Task: estimate the rev-vdW-DF2 result for the reaction RuCl₂(CO)₃* + Al* → RuCl(CO)₃* + AlCl* on Al-terminated RuAl(100) precovered with 14.9 Al per nm² (slab cell with a surface area of 1.61 nm²) (remark: this method missed its lab check on clean surfaces' barriers; the surface itself rearranges; the layer is metastable; no saddle was found on the path; the clean surface's cell may differ in width).
Answer: difference in the proposed energy profile's maximum, precovered minus clean surface, with the gas phase as energy zero -0.18 eV